DFT results

crystal  symmetry  case  theory  workfunction [eV]
Sc3O  #167  (10-10) surface plane, film thickness 4.8 Å  DFT (r2SCAN)  2.93
HgIrCl6  #5  two-dimensional (2D) nanosheet, thickness of 2 layers  rev-vdW-DF2  7.02